Calculated properties

ordered Mo$_{0.75}$W$_{0.25}$O$_3$ [Im$\bar{3}$m] by r2SCAN meta-GGA (remark: doubtful) -> reciprocal of the direction-averaged inverse hole effective mass 1.816 m_e
Mo1 Se1 Te1 [P$\bar{3}$m1], 2D slab, layer count 1 by DFT (PBEsol) -> reciprocal of the direction-averaged inverse hole effective mass 0.773 m_e
Pt1 S2 Se2 Sn1 [P2/m], 2D slab, layer count 1 by PBE+D3(BJ) -> reciprocal of the direction-averaged inverse hole effective mass 0.519 m_e
Ga1 In1 S1 Se1 [P6$_3$mc] by rVV10 -> reciprocal of the direction-averaged inverse hole effective mass 0.191 m_e
Al1 Ga1 In1 O6 Sc1 [R3] by DFT (PBEsol) (remark: doubtful) -> reciprocal of the direction-averaged inverse hole effective mass 3.893 m_e
Mg3 O2 S2 Zn1 [Cmmm] by mBJ -> reciprocal of the direction-averaged inverse hole effective mass 1.458 m_e
As1 Li2 P1 Zn2 [R3m] by PBE+U -> reciprocal of the direction-averaged inverse hole effective mass 0.199 m_e
Pt1 S4 Sn1 [P2/m] by DFT (PBE) -> reciprocal of the direction-averaged inverse hole effective mass 0.497 m_e